Calculated properties

Within optB88-vdW, Tl2PdCl6 (#225) is found to have a softest optical mode frequency at q = 0 (negative if unstable) of 34.56 cm⁻¹.
Within PBEsol, the VAg2BaS4 (010) surface (#23) (film thickness 3.5 Å) is found to have a magnetic moment per atom of 0.12 μB/atom.
Within HSE06, a slab model of the (110) surface of WTa2 (around 9 Å thick, {611} surface in the parent cubic setting) is found to have a near-Fermi-level density of states (DOS, window half-width ≈ 0.2 eV) of 0.690 states/eV per atom.
AlWMo2Nb2 (#8) was studied in r2SCAN-L, where its near-Fermi-level density of states (DOS, window half-width ≈ 0.4 eV) equals 0.823 states/eV per atom.
A (100) film of NbPd (about 9 Å thick (on the ordered crystal's own axes)) was studied in v2-sregTM, where its near-Fermi-level density of states (DOS, window half-width ≈ 0.2 eV) equals 1.024 states/eV per atom.
The (010) surface of CaPtSi (Pnma) (8.7 Å film) was studied in PBEsol, where its E_surf equals 1.15 J/m2.
Within LDA, a neutral silver interstitial (Ag_i) in AgCa5 (#12) (Ag-rich environment, 36 atoms per supercell) (remark: doubtful: it includes the strain energy of another functional's geometry) is found to have a defect formation enthalpy ΔHf of -0.63 eV.
Within r2SCAN+D3(BJ), MgAsSe3 (R-3) is found to have an absorption edge at α = 10 μm⁻¹ of 2.134 eV, a 589 nm reflectivity of 33.41 %, a n at 589 nm of 3.694, an imaginary part of the refractive index at 589 nm of 0.397, a n at 193 nm of 2.511 and an imaginary part of the refractive index at 193 nm of 1.696.
SnPt3S8 (P2/m) was studied in LDA, where its average electron effective mass equals 0.47 m_0.
the Zn2LaMg2 (100) surface (#139) (film thickness 8.6 Å) was studied in PBEsol, where its E_surf equals 0.98 J/m2.
The (001) surface of BaTeO4 (barium tellurate) (#14) (film thickness 20.3 Å) was studied in PBEsol+D3(BJ), where its theoretical Eg^dir equals 2.362 eV.
Rh2CoFe5 (#139) was studied in TM, where its near-Fermi-level density of states (DOS, window half-width ≈ 0.4 eV) equals 0.633 states/eV per atom, its DOS spin polarization near EF equals -51.78 % and its highest spin moment of any atom equals 2.950 μB.
Within N12, a neutral zirconium vacancy (V_Zr) (site 5 of 5) in NbZr5HfN7 (#160) (calculated in a cell of 42 atoms) is found to have a near-Fermi-level density of states (DOS, window half-width ≈ 0.4 eV) of 0.333 states/eV per atom.
A cobalt substitutional on gold (Co_Au) in Au2Ba5O8 (#139) (1 out of 4) was studied in PBEsol, where its ΔE_sub equals -0.82 eV.
RbCs2I3 (#71) was studied in r2SCAN, where its direction-averaged hole mass mh (harmonic mean) equals 1.332 m_0.
Within r2SCAN, the Al5RhRu4 (101) surface (#123) (film thickness 8.7 Å) is found to have a theoretical energy gap of 0.00 eV.
the Sn4InSr (010) surface (#71) (film thickness 14.0 Å) was studied in r2SCAN, where its work function equals 4.08 eV.
the AlPtTa (110) surface (#216) (film thickness 19.1 Å) was studied in WC, where its work function equals 4.06 eV.
NbAu2Zn3 (P4/mmm) was studied in HSE06, where its near-Fermi-level density of states (DOS, window half-width ≈ 0.4 eV) equals 0.335 states/eV per atom.
Within PBEsol, Ag2GeS3 (Cc) is found to have an E_f of -0.23 eV per atom. Experiment gives Ag2GeS3 (Cmc21) a formation enthalpy of -198 kJ/mol (298 K, EMF).
A selenium substitutional on silicon (Se_Si) in Mg2SiO4 (magnesium orthosilicate) (#164) (1 out of 6) was studied in AM05 (remark: doubtful: it includes the strain energy of another functional's geometry), where its ΔE_sub equals 7.65 eV.
A neutral tungsten vacancy (Vac_W) (site 2 of 4) in W7V (#123) (calculated in a cell of 32 atoms) was studied in HSE06, where its near-Fermi-level density of states (DOS, window half-width ≈ 0.4 eV) equals 0.391 states/eV per atom.
P substituting for Te (site 3 of 3) in Pt5Se7Te3 (P1) (1 in 6) was studied in rev-vdW-DF2, where its near-Fermi-level density of states (DOS, window half-width ≈ 0.4 eV) equals 0.273 states/eV per atom.
Si4CGe3 (#121) was studied in HSE06, where its theoretical widest gap in the density of states around EF equals 0.805 eV and its theoretical energy separation between the highest filled and lowest empty states equals 0.805 eV.